Bi2CrTi4 [I4/mcm] by r2SCAN -> largest atomic moment 1.10 μB, magnetisation 0.02 T, size of the spin polarisation at Fermi level 30 %, lead of parallel spins over the best other order 5 meV per magnetic atom
FeLaSi [P4/nmm] by r2SCAN -> largest atomic moment 2.42 μB, magnetisation 0.00 T, size of the spin polarisation at Fermi level 0.00 %, lead of parallel spins over the best other order -154 meV per magnetic atom
Y2Fe3Al [R-3m] by r2SCAN -> largest atomic moment 2.59 μB, magnetisation 0.00 T, size of the spin polarisation at Fermi level 0.00 %, lead of parallel spins over the best other order -83 meV per magnetic atom
Cu3LiNi2 [Pmma] by r2SCAN+rVV10 (remark: the magnetic order is undecided) -> largest atomic moment 0.70 μB, magnetisation 0.00 T, size of the spin polarisation at Fermi level 0.00 %, lead of parallel spins over the best other order -1 meV per magnetic atom
Ga15RuSi16O48 [Cm] by r2SCAN (remark: the magnetic order is undecided) -> largest atomic moment 0.50 μB, magnetisation 0.01 T, lead of parallel spins over the best other order 0.0 meV per magnetic atom
FeNa6O36Ru5Sr18 [P-3] by r2SCAN (remark: the magnetic order is undecided) -> largest atomic moment 2.46 μB, magnetisation 0.00 T, lead of parallel spins over the best other order -18 meV per magnetic atom
NiGa7(BF4)8 [P1] by r2SCAN (remark: the magnetic order is undecided) -> largest atomic moment 1.01 μB, magnetisation 0.02 T, lead of parallel spins over the best other order 0.0 meV per magnetic atom
K3Mn2O8 [R-3m] by r2SCAN+U (remark: the magnetic order is undecided) -> largest atomic moment 0.49 μB, magnetisation 0.06 T, size of the spin polarisation at Fermi level 100 %, lead of parallel spins over the best other order 1 meV per magnetic atom
SZn2Zr4 [Fd-3m] by r2SCAN (remark: the magnetic order is undecided) -> largest atomic moment 0.15 μB, magnetisation 0.11 T, size of the spin polarisation at Fermi level 17 %, lead of parallel spins over the best other order 0.0 meV per magnetic atom
Al2CeZn2 [I4/mmm] by r2SCAN (remark: the magnetic order is undecided) -> largest atomic moment 0.95 μB, magnetisation 0.00 T, size of the spin polarisation at Fermi level 0.00 %, lead of parallel spins over the best other order -3 meV per magnetic atom
Mg2NiO3 [C2/m] by r2SCAN -> largest atomic moment 1.64 μB, magnetisation 0.00 T, lead of parallel spins over the best other order -3 meV per magnetic atom
Cr7IrN16 [Amm2] by r2SCAN -> largest atomic moment 1.49 μB, magnetisation 0.07 T, size of the spin polarisation at Fermi level 13 %
Cu8O40SbTi15 [P1] by r2SCAN (remark: the magnetic order is undecided) -> largest atomic moment 0.65 μB, magnetisation 0.09 T, size of the spin polarisation at Fermi level 99 %, lead of parallel spins over the best other order -1 meV per magnetic atom
Sr7CdMn4Sb4O24 [P1] by HSE06 (remark: the magnetic order is undecided) -> largest atomic moment 3.29 μB, magnetisation 0.38 T, lead of parallel spins over the best other order 1 meV per magnetic atom
Cd7Hg8S8TcTe8 [P1] by r2SCAN (remark: the magnetic order is undecided) -> largest atomic moment 3.34 μB, magnetisation 0.00 T, size of the spin polarisation at Fermi level 0.00 %, lead of parallel spins over the best other order -2 meV per magnetic atom
CoSn15Te16 [P1] by r2SCAN+rVV10 -> largest atomic moment 2.29 μB, magnetisation 0.00 T, size of the spin polarisation at Fermi level 52 %, lead of parallel spins over the best other order -13 meV per magnetic atom
Mn(NO3)2 (manganese nitrate) [Pa-3] by r2SCAN+U -> largest atomic moment 4.33 μB, magnetisation 0.00 T, lead of parallel spins over the best other order -1 meV per magnetic atom
MgNiO2 [I41/amd] by r2SCAN+U -> largest atomic moment 1.66 μB, magnetisation 0.00 T, lead of parallel spins over the best other order -86 meV per magnetic atom
Co6GeMn5 [Immm] by r2SCAN -> largest atomic moment 3.09 μB, magnetisation 1.78 T, size of the spin polarisation at Fermi level 99 %, lead of parallel spins over the best other order 50 meV per magnetic atom
Ba2CoF20Zr3 [P1] by PBE0 (remark: the magnetic order is undecided) -> largest atomic moment 3.38 μB, magnetisation 0.15 T, lead of parallel spins over the best other order 0.0 meV per magnetic atom
Bi2MnY6 [P-62m] by r2SCAN -> largest atomic moment 3.93 μB, magnetisation 0.06 T, size of the spin polarisation at Fermi level 29 %, lead of parallel spins over the best other order 120 meV per magnetic atom
GaSe4Ta4Te4 [F-43m] by r2SCAN -> largest atomic moment 0.14 μB, magnetisation 0.03 T, size of the spin polarisation at Fermi level 82 %, lead of parallel spins over the best other order 4 meV per magnetic atom
SnTi2 [P-62m] by r2SCANh (remark: the magnetic order is undecided) -> largest atomic moment 0.79 μB, magnetisation 0.00 T
Hf2O6W [C2/m] by r2SCAN+U+rVV10 -> largest atomic moment 0.98 μB, magnetisation 0.00 T, lead of parallel spins over the best other order -3 meV per magnetic atom
CrO6ReSr [P312] by r2SCAN -> largest atomic moment 2.31 μB, magnetisation 0.00 T, lead of parallel spins over the best other order -1 meV per magnetic atom
Ga4Zr5 [P63/mcm] by r2SCAN -> largest atomic moment 0.22 μB, magnetisation 0.00 T, size of the spin polarisation at Fermi level 0.00 %, lead of parallel spins over the best other order -7 meV per magnetic atom
BaEuO2 [R-3m] by r2SCAN (remark: the magnetic order is undecided) -> largest atomic moment 6.56 μB, magnetisation 0.00 T, size of the spin polarisation at Fermi level 0.00 %, lead of parallel spins over the best other order -2 meV per magnetic atom
AlCoFe2 [P4/nmm] by r2SCAN -> largest atomic moment 2.79 μB, magnetisation 1.55 T, size of the spin polarisation at Fermi level 20 %, lead of parallel spins over the best other order 112 meV per magnetic atom
Al72FeLa23 [P-6m2] by r2SCAN (remark: the magnetic order is undecided) -> largest atomic moment 3.35 μB, magnetisation 0.02 T, size of the spin polarisation at Fermi level 7 %
Ni5Rh6 [P-1] by r2SCAN+rVV10 -> largest atomic moment 0.97 μB, magnetisation 0.69 T, size of the spin polarisation at Fermi level 12 %, lead of parallel spins over the best other order 18 meV per magnetic atom
Cu2O4Si [I41/amd] by r2SCAN -> largest atomic moment 0.68 μB, magnetisation 0.00 T, lead of parallel spins over the best other order -11 meV per magnetic atom
CaMg28PdCr2O32 [Fmm2] by HSE06 (remark: the magnetic order is undecided) -> largest atomic moment 2.96 μB, magnetisation 0.11 T, lead of parallel spins over the best other order -1 meV per magnetic atom